Calculated properties

Q: What does r2SCAN meta-GGA give for tetragonal LaYMn₄Si₄ in #123?
A: The density ρ is 5.26 g/cm³, the signed distance to the hull of all other phases (positive above) is 4 meV atom⁻¹, the atomization energy per atom is 4.59 eV/atom and the N(EF) is 0.53 per eV per atom.

Task: estimate the r2SCAN+U result for triclinic Nb₄VO₁₂ in #1 (remark: without LO-TO splitting).
Answer: highest optical phonon frequency at Γ 955 cm⁻¹

Task: estimate the r2SCAN meta-GGA result for tetragonal Y₂RhAg in #123.
Answer: r2SCAN resistivity of a square wire of width 8 nm at 300 K, including any spin-orbit correction 17.6 μΩ·cm, Drude relaxation time at 300 K (r2SCAN, with any spin-orbit correction) 11.5 fs, ρph(77 K) from Ziman's formula (r2SCAN, with any SOC correction) 2.66 μΩ·cm, plasma frequency (r2SCAN, with any SOC correction) 5.77 eV, (1/ρ)(dρ/dT) of the phonon-limited resistivity at 300 K in r2SCAN with any SOC correction 0.345 % per K and electrical resistivity anisotropy ratio (max/min) 1.14

Q: What does r2SCAN meta-GGA give for a (110) slab of tetragonal Bi₂IrO₆ in #136?
A: The work function φ is 5.72 eV.

Task: estimate the r2SCAN meta-GGA result for trigonal Ba₆CuAg in #163.
Answer: intrinsic resistivity at 300 K 165.4 μΩ·cm

Q: What does strained cells' stresses (r2SCAN) give for orthorhombic ZrSnSe₄ in #44?
A: The longitudinal elastic constant supplied to AMSET is 38 GPa.

Q: What does r2SCAN meta-GGA give for orthorhombic K₂Zn₃SiAs₄ in #72?
A: The theoretical band gap is 0.78 eV.

Q: What does TASK give for hexagonal LiTaO₂ in #194?
A: The theoretical direct–fundamental bandgap difference (TASK) is 0.00 eV.